Within r²SCAN molecular dynamics, the recoil ejection of N from the surface of rearranged a-Si$_{3}$N$_{4}$ slab with NH$_{2}$ and NH species (outward normal impulse on the nitrogen atom, bound to the surface via 3 silicon neighbors and recessed 2.80 Å from the highest atom, 1.16 nm² simulation cell at 0 K) (remark: not checked against measurements; a learned potential made the glass) is found to have a threshold recoil energy of 11.5 eV and a ratio of the threshold recoil energy T$_{th}$ to the fixed-atom removal energy E$_{rem}$ of 1.18.
Within r²SCAN molecular dynamics, the recoil ejection of H from the surface of Ge(111), with one H on each top Ge atom (kick along the outward normal to the H atom, which has 1 H-Ge bond to the surface and is outermost, 1.25 nm² cell at 0 K) (remark: this method missed its lab check on differences between elements' cohesive energies) is found to have a threshold recoil energy of 3.17 eV and a ratio of the threshold recoil energy T$_{th}$ to the fixed-atom removal energy E$_{rem}$ of 1.00.
Within r²SCAN molecular dynamics, the recoil ejection of O from the surface of fluorinated α-Al$_{2}$O$_{3}$(0001) (15.3 bridging F nm⁻²) (kick 25° from the outward normal at a random open azimuth to the O atom with 4 O-Al bonds to the surface, 2.07 Å below the highest atom, 1.37 nm² cell at 0 K) (remark: not checked against measurements; it probably has to squeeze past another atom) is found to have a threshold recoil energy of 20.0 eV and a ratio of the threshold recoil energy T$_{th}$ to the fixed-atom removal energy E$_{rem}$ of 1.92.
Within r²SCAN molecular dynamics, the recoil ejection of Cl from the surface of H-terminated Si(111) (one H per surface Si) after addition of 3.5 HCl per nm² (momentum imparted along the outward normal to the topmost atom, Cl, held to the surface by 1 Cl-Si bond, 1.15 nm² surface cell at 0 K) (remark: this method missed its lab check on differences between elements' cohesive energies) is found to have a threshold kick energy for the Cl to escape as Cl$_{3}$Si of 4.07 eV.